{"formula": "Sn3GeSi2N8", "sg": "#6", "case": "neutral missing Si atom (site 2 of 2), supercell size: 28 atoms", "xc": "PBE", "remark": "doubtful", "net spin moment of the cell [μB]": 4, "largest spin moment on one atom [μB]": 0.621}
{"formula": "Ga2Al3As5", "sg": "R3m", "xc": "PBEsol", "hole mass (harmonic mean over directions) [m_e]": 0.136}
{"formula": "InGaAlN3", "sg": "P3m1", "case": "neutral In vacancy (site 2 of 2), 36-atom cell", "xc": "r2SCAN+D3(BJ)", "net spin moment of the cell [μB]": 2.999, "largest spin moment on one atom [μB]": 0.291}
{"formula": "orthorhombic NiGe", "sg": "Pnma", "case": "(010) surface, 3.5 Å film", "xc": "LDA", "remark": "doubtful: it includes the strain energy of another functional's geometry", "surface energy [J/m2]": 1.60}